Simulation summary

At the r2SCAN-D4//ωB97X-D3(BJ) level, the gas-phase dissociative ionization e⁻ + Ta(NtBu) → Ta⁺ + NtBu + 2 e⁻ (remark: not checked against measurements; an atom's spin-orbit lowering may be too small) shows a thermochemical threshold energy at 0 K of 12.97 eV.
According to DFT (r2SCAN), an O atom (bonded to 2 In and 1 Ga at 1.84 to 2.12 Å) in a-InGaZnO4 at a low density of 4.75 g/cm³ (defect-free, quenched sample 5) (remark: such values missed their lab check; a learned potential made the glass) has a quadrupole coupling C_Q of ¹⁷O of 5.12 MHz and a field-gradient asymmetry η of 0.69.
At the DD-r2SCAN level, iridium in an interstitial position (Ir_i) in quartz (silica) (P3221, #154) (net spin 1 μB at charge +2 and 2 μB at charge +1, in a metastable form at charge +1) (remark: a lower electronic state was found; such values missed their lab check) shows an emission width at 0 K (electron capture at charge +2) of 0.67 eV and an emission width at 0 K (hole capture at charge +1) of 0.54 eV.
According to ωB97X-D3(BJ), the reactant complex of the gas-phase protolysis Ni(acac)2 + HCl → Ni(acac)Cl + Hacac (triplet; Hacac: acetylacetone (enol), acac: acetylacetonate) has a Ni-O distance (bond that the reaction breaks) of 1.93 Å, a Ni-O Mayer bond order (bond that the reaction breaks) of 0.96, a H-Cl distance (bond that the reaction breaks) of 1.31 Å, a H-Cl Mayer bond order (bond that the reaction breaks) of 0.92, a Ni-Cl distance (bond that the reaction forms) of 4.16 Å and a Ni-Cl Mayer bond order (bond that the reaction forms) of 0.00.
According to vdW-DF2, C2H4 on clean Ru(0001) (coverage 0.99 per nm², intact) has a shortest bond from adsorbate C to surface Ru of 2.34 Å.
According to harmonic transition-state theory on r2SCAN+rVV10//rev-vdW-DF2, the decomposition of SiH2Cl2* into SiHCl2* and H* over Si-terminated C54 TiSi2(111) with N(CH3)2 preadsorbed at 3.7 × 10¹⁴ cm⁻² (1.36 nm² cell) (remark: the same calculation in rev-vdW-DF2 missed its lab check on clean surfaces' barriers; the layer rearranges into a higher form than its reference, and a lower one may exist) has a log10 of the backward rate constant in s⁻¹ (300 °C, per site at unit coverages) of 5.3 and a log10 of the reaction probability per collision from the gas (300 °C, if the layer doesn't block it) of -4.6.
At the HSE06 (relaxed in HSE06) level, interstitial N2 in a-InGaZnO with In:Ga:Zn = 1:1:4 (at a site beside a void where it rests at charge 0 as an N2 molecule, with N bonded to Zn at 2.44 Å, and N bonded to no metal, Fermi level at the conduction band minimum, against N2 gas) (remark: a learned potential made the glass; not checked against measurements; without dispersion; one site in one model) shows a formation energy (charge 0) of 1.73 eV.
According to DFT (LDA), polar o-Hf0.5Zr0.5O2 with 6.25% of the cations replaced by Ce (clamped to the polar phase's (111) plane at -2% biaxial strain, in its own lowest orientation, one quasi-random Hf15Zr15Ce2O64 cell) (remark: not checked against measurements) has a shortest edge of the pseudocubic cell of 5.001 Å, a middle edge of the pseudocubic cell of 5.015 Å and a longest edge of the pseudocubic cell of 5.163 Å.
At the r2SCAN+rVV10//rev-vdW-DF2 level, Rh(acac)(cod) adsorbed on Rh(211) (acac: acetylacetonate, cod: 1,5-cyclooctadiene) (remark: the same calculation in rev-vdW-DF2 missed its lab check on binding energies; the slab's lower magnetic state isn't used) shows a harmonic free energy of adsorption at 10 Pa (200 °C) of -2.14 eV, a harmonic free energy of adsorption at 10 Pa (300 °C) of -1.82 eV and a harmonic free energy of adsorption at 10 Pa (400 °C) of -1.50 eV.
According to r2SCAN+rVV10 on rescaled r2SCAN geometries, the V_Si–O complex in dinickel silicide (Ni2Si) (Pnma, #62) (O next to 1 Si and 4 Ni, including the vacancy's formation, O taken from H2O with release of H2, removed Si referred to the pure element) (remark: not checked against measurements) has a solution energy (without zero-point energy) of 3.90 eV and a solution energy (with zero-point energy from r2SCAN) of 3.69 eV.
At the rev-vdW-DF2 level, MoO(NH2)Cl on Mo/N-terminated β-Mo2N(001) (remark: this method missed its lab check) shows a formation energy (against Mo(s), HCl(g), NH3(g), H2O(g) and H2(g)) of -3.59 eV.
According to LAK on r2SCAN geometries, an H on metal at an O vacancy holding one H (charge -1; with two electrons trapped on metals) in amorphous In-Ga oxide (In:Ga = 1:1) (remark: such values missed their lab check, which had only other elements; a learned potential made the glass; some sites may ionize in a larger cell; most sites are probably less stable than at charge +1) has a size of the quadrupole coupling C_Q of ²H (mean over 10 sites) of 0.074 MHz, a size of the quadrupole coupling C_Q of ²H (lowest of 10 sites) of 0.050 MHz, a size of the quadrupole coupling C_Q of ²H (highest of 10 sites) of 0.097 MHz and a scatter (1σ) of the size of the quadrupole coupling C_Q of ²H (over 10 sites) of 0.015 MHz.
At the r2SCAN ΔSCF on r2SCAN+rVV10 geometries level, a surface Hf atom (bonded to 6 O, and to N of the adsorbate; 1.5 Å below the adsorbate-free surface's top heavy atom) beside intact adsorbed SiMe2(NMe2)2 on hydroxylated monoclinic HfO2(-111), with 2.3 terminal OH and 2.3 bridging OH per nm² (coverage 0.76 per nm²) (remark: its lab check passed, but had no case like this; its calibration, in a metal, may not carry over; less sure for a transition metal in a compound) shows a core-level Hf 4f7/2 binding energy (from the vacuum level of the adsorbate-free surface, calibrated to one measured line) of 21.57 eV.
At the PBEsol ΔSCF on r2SCAN+rVV10 geometries level, a surface Al atom (bonded to F and 4 O, and to F of the adsorbate; 1.8 Å below the adsorbate-free surface's top heavy atom) beside intact adsorbed MoF6 on amorphous Al2O3 with 7.2 F per nm² (coverage 0.90 per nm²) (remark: its lab check passed, but had no case like this; one small patch, and a learned potential made the glass; the surface is metastable, as it has a lower form; its calibration, in a metal, may not carry over; at best metastable, as a reacted form is lower) shows a core-level Al 2p3/2 binding energy (from the vacuum level of the adsorbate-free surface, calibrated to one measured line) of 81.68 eV.
According to ωB97M-V//ωB97X-D3(BJ), the gas-phase dissociation TiCl(OMe)⁺ → TiCl⁺ + OCH3 (remark: not checked against measurements; unsure, as CCSD(T) disagrees) has a dissociation energy at 0 K of 4.51 eV.
According to r2SCAN+rVV10, a Ga dangling bond back-bonded to three N atoms near the interface of Si3N4 on the polar faces of Al0.25Ga0.75N (0.6 Å into the Al0.25Ga0.75N from interface 1, the metal face, (0001), of Al0.25Ga0.75N against Si3N4, total charge 0, reaction: Ga• + H2 → Ga-H + H) (remark: one path at one site in one model; the released atom ends up bonded, not free; an end point may not be fully relaxed; more than one step, with one saddle converged; not checked against measurements) has an energy of the transition state relative to the neutral dangling bond alone and H2 in the gas of 0.88 eV.
At the HSE06 on r2SCAN+rVV10 geometries level, polar orthorhombic (Pca21) HfO2 with V on 12.5% of the cation sites and N on 6.25% of the anion sites (stress-free, one quasi-random Hf28V4O60N4 cell, uniform polarization reversal through the tetragonal structure) (remark: not checked against measurements; the tetragonal structure is distorted) shows a switching barrier of 90.5 meV per formula unit.
At the r2SCAN+rVV10//rev-vdW-DF2 level, the reaction Al(N(CH3)2)2(Cp)* → Al(N(CH3)2)(Cp)* + N(CH3)2* on Al-terminated RuAl(100) (remark: this method puts whole depositions too far uphill) shows a reaction energy (each species adsorbed separately) of 0.62 eV.
According to hybrid DFT (HSE06), S-substitutional Br in freestanding ML 1T-ZrS2 (remark: a carrier spreads over the cell; such sites, shapes and spins missed their lab check) has a net spin moment (charge 0) of 1 μB, a distance from the Br atom to its nearest neighbour, Zr (charge 0) of 2.87 Å and a Bader charge of the Br atom (charge 0) of -0.66 e.
According to HSE06 (relaxed in HSE06), the N_O defect in a-In-Zn-O (In/Zn = 1/2) (at an O site originally bonded to Zn at 2.02 Å, Zn at 2.04 Å, In at 2.09 Å, In at 2.16 Å) (remark: a learned potential made the glass; not checked against measurements, and a related check on crystals missed; one site in one model) has an effective correlation energy U of -0.18 eV.
At the hybrid DFT (HSE06) level, near-interface N_O with added F in a-SiO2/a-InGaZnO4 (model 2) (1.5 Å into the amorphous InGaZnO4 from interface 1) (remark: one site in one model; this method missed its lab check) shows an isotropic N-14 hyperfine coupling of the atom with the most spin (charge state +3) of 39.8 MHz.
At the r2SCAN+rVV10 with PBEsol's Born charges and ε∞ level, perovskite-phase SrTiO3 with C occupying 1 of the Ti sites in 4 formula units (stress-free, space group P1, pseudocubic axes a ≤ b ≤ c, single domain at 0 K and fixed strain) (remark: this method missed its lab check; the cell is polar, so this may be a frozen ferroelectric's response; omits the quantum motion that keeps real SrTiO3 non-polar) shows a mean static permittivity of 52.3, a static permittivity along a of 32.8, a static permittivity along b of 52.6 and a static permittivity along c of 71.7.
At the DFT (r2SCAN) level, GaN (wurtzite), Zn content 8.33% and Nb content 4.17% of cation sites (stress-free, one quasi-random Ga42Zn4Nb2N48 cell, single domain) (remark: the same calculation in r2SCAN+rVV10 missed its lab check) shows a piezoelectric constant d33 of 3.0 pm/V, a piezoelectric constant d31 of -1.5 pm/V, a piezoelectric constant d15 of -2.9 pm/V and a piezoelectric constant d33,f of a clamped film (along c) of 2.19 pm/V.
At the LC-ωPBE-D3(BJ)/SMD//B3LYP-D4 level, the breaking of the Si-N bond by H2F3⁻(aq) in SiN_x modeled as the cluster Si(NH2)3-NHSiH3 (3 further explicit waters, etchant at 1 mol/L, an alternative to the lowest path found, associative path) (remark: this method missed its lab check; ωB97M-V's Si-N barriers are far below those from measured etch rates) shows a Gibbs energy barrier at 25 °C (largest rise from the reactants or any minimum reached first) of 50.5 kJ/mol.
According to r2SCAN+rVV10 on rescaled rev-vdW-DF2 geometries, Si in place of one Al atom 4.9 Å below the Al/Sc-terminated Al3Sc(111) surface (remark: the same calculation in rev-vdW-DF2 missed its lab check on pure metals) has a substitution energy (Si taken from solid Si, Al returned to solid Al) of 0.17 eV.
According to r2SCAN+rVV10//rev-vdW-DF2, the step HCOOH* + F* → HCOO* + HF* on Mo(110) with a preadsorbed F coverage of 7.1 nm⁻² (1.12 nm² cell) (remark: the same calculation in rev-vdW-DF2 missed its lab check on clean surfaces' barriers; the layer rearranges into a higher form than its reference, and a lower one may exist; an adsorbed state may be short-lived) has a reverse activation barrier from the separately adsorbed products of 0.08 eV.
At the r2SCAN+rVV10 level, wurtzite AlN with Zn on 25% of the cation sites and Zr on 25% of the cation sites (stress-free, one quasi-random Al24Zn12Zr12N48 cell) (remark: this method missed its lab check) shows an electromechanical coupling kt² of 18.3 %.
According to DD-PBE0, oxygen interstitial (O_i) in amorphous In-Zn oxide with In:Zn = 5:1 (at a site where it rests at charge 0 as a peroxide ion, with O bonded to Zn at 1.98 Å, Zn at 2.05 Å, In at 2.22 Å, and O bonded to Zn at 2.01 Å, In at 2.42 Å, In at 2.44 Å) (remark: a learned potential made the glass; not checked against measurements, and a related check on crystals missed; a single hole may be bound too weakly; one site in one model; includes a lasting rearrangement of the glass) has an effective correlation energy U of -1.06 eV.
According to r2SCAN-D4//ωB97X-D3(BJ), the prereaction complex for gas-phase formation of WO2(CH3O)Cl and HCl from WO2Cl2 and CH3OH by protonolysis (singlet) (remark: not checked against measurements) has an enthalpy at 298 K relative to the separated reactants of -52.5 kJ/mol.
At the optB88-vdW//rev-vdW-DF2 level, SiH2CH3 on Si-terminated NiSi2(111) (remark: the same calculation in rev-vdW-DF2 missed its lab check) shows a formation energy (against CH4(g), SiH4(g) and H2(g)) of -0.53 eV.
At the r2SCAN+rVV10 level, the reaction CH3* + H* → CH4(g) (recombinative desorption) at an atom of a step's edge and the lower terrace's nearest (Si-CH3 and C-H) on otherwise H-terminated 4H-SiC(000-1) with bilayer steps (2.62 nm² cell) shows a C-H distance at the transition state (a bond that the reaction forms) of 1.21 Å, a Si-C distance at the transition state (a bond that the reaction breaks) of 2.30 Å, a C-H distance at the transition state (a bond that the reaction breaks) of 1.91 Å and a lower bound on the transition state's imaginary frequency of 396 cm-1.
At the RPBE//rev-vdW-DF2 level, CHC* → C2* + H* on Ni/Si-terminated NiSi(111) (remark: the surface itself rearranges) shows an activation barrier from the adsorbed reactant of 1.13 eV.